crystal & symmetry & functional & remark & result \\
\hline
tetragonal CoO4SmSr & I4mm, #107 & r2SCAN meta-GGA & 4f moments left out & net magnetic moment μ 0.00 Bohr magnetons per atom \\
NaCsS & P4/nmm, tetragonal & r²SCAN+rVV10 & - & theoretical band gap 2.97 eV \\
ScSCNCl$_2$ & Pmc2$_1$, orthorhombic & r²SCAN+rVV10 & - & atomic volume 21.4 Å^3/atom \\
PbAg & P$\bar{6}$m2, hexagonal & r2SCAN meta-GGA & - & calculated density 10.73 g/cm^3; signed distance to the hull of all other phases (positive above) 161 meV atom⁻¹; energy of cohesion 2.68 eV atom⁻¹; density of states at the Fermi level 0.32 per eV per atom \\
TiInO$_3$ & P$\bar{3}$1m, trigonal & a calculation of effective masses (r²SCAN on HSE06's structure, without spin-orbit coupling) & - & hole effective mass in the lightest direction 0.32 m_e; m$_h$* along the heaviest direction 2.00 m_e; energy separation between the highest and second-highest valence bands at the VBM k-point 1.09 eV; smallest splitting between the lowest and next conduction bands near the conduction band minimum 0.37 eV; minimum energy spacing between the highest and second-highest valence bands near the band edge 0.99 eV; energy separation between the CBM and the opposite-spin conduction band edge 0.00 eV \\
CuBiK$_2$Cl$_6$ & R3, rhombohedral & HSE06 hybrid DFT & - & theoretical minimum direct energy gap 3.71 eV \\
Al$_2$Pd$_2$Ba & I4/mmm, tetragonal & r2SCAN meta-GGA & - & calculated density 5.93 g/cm^3; energy of cohesion 4.16 eV atom⁻¹; density of states at the Fermi level 0.56 per eV per atom \\
LiSbS$_2$ & P4/mmm, tetragonal & HSE06 hybrid DFT & - & formation enthalpy -0.64 eV atom⁻¹ \\
CdCuRa$_2$ & Cmcm, orthorhombic & r2SCAN meta-GGA & - & net magnetic moment μ 0.00 Bohr magnetons per atom \\
Na4BaP2 & R-3m & evGW0 & - & theoretical band gap 2.09 eV \\
Ge$_4$Ir$_2$S$_5$ & Cmc2$_1$, orthorhombic & r2SCAN meta-GGA & - & formation enthalpy -0.50 eV atom⁻¹ \\
BaMg$_2$P$_2$O$_8$ & P2$_1$/c, monoclinic & r2SCAN meta-GGA & without LO-TO splitting & highest optical phonon frequency at Γ 1130 cm⁻¹ \\
MgAu3 & P63/mmc & r2SCAN meta-GGA & - & phonon-limited resistivity at 300 K along the most conductive direction (r2SCAN) 5.70 uOhm cm; resistivity anisotropy ρ$_{max}$/ρ$_{min}$ (r2SCAN) 1.45; Ziman resistivity ρ$_e$-ph at T = 77 K (r²SCAN) 1.57 uOhm cm; temperature coefficient of the phonon-limited resistivity at 300 K in r2SCAN 0.343 % per K; τ$_{Drude}$ (300 K, r2SCAN) 12.3 fs; plasma energy ħω_p (r2SCAN) 7.43 eV \\
Cd$_3$AuTi & P4/nmm, tetragonal & r²SCAN+rVV10 & - & maximum directional plasma frequency ω$_p$,max 6.24 eV; plasma frequency spread Δω$_p$ (max − min) 2.71 eV \\
InCs$_3$Se$_3$ & P6$_3$/m, hexagonal & r2SCAN meta-GGA & - & net magnetic moment μ 0.00 Bohr magnetons per atom \\
niobium(V) oxybromide (NbOBr$_3$) & Imm2, orthorhombic & the Bethe-Salpeter equation (on r²SCAN's bands) & - & E$_b$^BSE (lowest singlet exciton) 1.039 eV; first bright exciton energy above S$_1$ 208 meV; total oscillator strength of the lowest bright exciton 0.61 per nm³; first bright exciton's oscillator strength in its most strongly absorbed polarisation 1.8 per nm³; energy of the lowest singlet exciton relative to the lowest triplet 450.9 meV \\